Li2AgNpCl8 in P-1
functional: r2SCAN+U
energy above the ground-state hull: 21 meV/atom
crystal density: 3.33 g/cm³

tetragonal NaBaAgSnSe4 in I-4, No. 82
functional: r2SCAN+rVV10
heat of formation: -1.09 eV atom⁻¹